Crystal & Space group & System & Functional & Remark & Relative energy per 6-atom cell (above its spin state with moments of up to 0.16 μB that sum to 0.46 μB) [eV] \\
\hline
hafnium disilicide & Cmcm & suspended 0.58 nm diameter [100]-oriented nanowire, 6 atoms per repeat, as Hf2Si4, in a competing spin state with moments of up to 0.15 μB that sum to 0.36 μB & r2SCAN & magnetic here, unlike the bulk, perhaps spuriously & -0.015 \\